Formula	Symmetry	System	Functional	Remark	Formation enthalpy [eV/atom]
monoclinic YCuSTe	P2$_{1}$/c	-	PET-MAD-S 1.6+D3(BJ) (machine-learned potential)	-	-1.41
CuNiO2	I4122	-	r2SCAN-L	doubtful: it includes the strain energy of another functional's geometry	-0.90
tetragonal ordered Ba$_{0.5}$Ca$_{0.5}$	P4/nmm	-	MS0	doubtful: it includes the strain energy of another functional's geometry	0.01
orthorhombic intermetallic La$_{2}$Pd$_{2}$Cu	Immm	-	PET-OMat-S (machine-learned potential)	-	-0.62
rhombohedral hafnium titanium niobium nitride Hf$_{5}$TiNbN$_{7}$	R3m	-	r2SCAN+SOC	doubtful: it includes the strain energy of another functional's geometry	-1.78
monoclinic Ti$_{3}$VC$_{2}$N$_{2}$	C2/m	-	PET-OMat-S (machine-learned potential)	-	-1.19
rhombohedral intermetallic CoNi$_{3}$	R$\bar{3}$m	-	hybrid DFT (HSE06)	doubtful: it includes the strain energy of another functional's geometry	-0.06
Au3Sn4	C2/m	-	DFT (PBEsol)	-	-0.19
orthorhombic SrScCuSeTe$_{2}$	Cmcm	-	PET-OMat-S (machine-learned potential)	-	-1.22
MoWCo3Pt4	Cm	-	TM	doubtful: it includes the strain energy of another functional's geometry	-0.17
monoclinic intermetallic Fe$_{4}$Pt$_{2}$Pd$_{5}$Ni$_{5}$	Cm	-	PET-OMat-S (machine-learned potential)	-	-0.11
YInO3	Pnma	-	SCAN+rVV10	doubtful: it includes the strain energy of another functional's geometry	-2.92
Cs2KRbTe4Se2	Cm	-	optPBE-vdW	-	-0.79
tetragonal intermetallic CaScPt$_{2}$Al	I$\bar{4}$m2	-	PET-MAD-S 1.6 (machine-learned potential)	-	-1.13
trigonal palladium vanadium sulfide Pd$_{3}$V$_{2}$S$_{8}$	P$\bar{3}$m1	ultrathin sheet, 1-layer-thick film	r2SCAN+D3(BJ)	-	-0.63
BaInTaO5	C2/c	-	DFT (r2SCAN)	-	-2.76
monoclinic hafnium zirconium tantalum telluride HfZrTaTe$_{6}$	Cm	-	optB88-vdW	doubtful: it includes the strain energy of another functional's geometry	-0.66
trigonal silver iridium fluoride Ag$_{2}$IrF$_{6}$	P$\bar{3}$1m	-	SevenNet-l3i5 (machine-learned potential)	-	-1.34
hexagonal titanium chromium aluminum carbide TiCrAlC	P$\bar{6}$m2	-	DFT (LDA)	doubtful: it includes the strain energy of another functional's geometry	-0.49
rhombohedral platinum palladium telluride PtPd$_{2}$Te$_{6}$	R$\bar{3}$	-	optPBE-vdW	doubtful: it includes the strain energy of another functional's geometry	-0.31
Zn2Cd3HgS4Se2	P1	-	DFT (r2SCAN)	-	-0.72
Zn2Sn2AsSb3	C2	-	DFT (r2SCAN)	-	-0.14
monoclinic Sr$_{2}$Ca$_{4}$SeTe$_{5}$	C2/m	-	PET-MAD-S 1.6+D3(BJ) (machine-learned potential)	-	-2.05
orthorhombic ordered Mg$_{1.5}$Zn$_{4.5}$Al	Immm	-	hybrid DFT (HSE06)	doubtful: it includes the strain energy of another functional's geometry	-0.01
Ru3Co5Ni2	Cm	-	DFT (r2SCAN)	doubtful: it includes the strain energy of another functional's geometry	0.16
PtSnNb2S8	Pm	-	rVV10	-	-0.79
rhombohedral Sc$_{3}$CF$_{3}$	R$\bar{3}$	ultrathin sheet, 1-layer-thick film	HSE06+D3(BJ)	doubtful: it includes the strain energy of another functional's geometry	-2.56
monoclinic Mo$_{2}$AsP$_{2}$	Cm	-	DFT (PBEsol)	-	-0.50
monoclinic cobalt palladium nickel silicide CoPdNi$_{2}$Si$_{4}$	Pm	-	mBEEF	doubtful: it includes the strain energy of another functional's geometry	-0.46
Cu2V2O7	Fdd2	-	r2SCAN+D3(BJ)	not the ground state	-1.85
tetragonal intermetallic IrPdZnSn	I$\bar{4}$m2	-	SevenNet-0 (machine-learned potential)	-	-0.32
rhombohedral intermetallic Pd$_{6}$Al	R$\bar{3}$	-	r2SCAN-L	doubtful: it includes the strain energy of another functional's geometry	-0.35